Simulation summary

rubidium lithium neptunium chloride (Rb₂LiNpCl₆) (space group C2/m)
functional: r²SCAN+rVV10
cohesive energy: 3.96 eV/atom
density: 3.70 g/cm³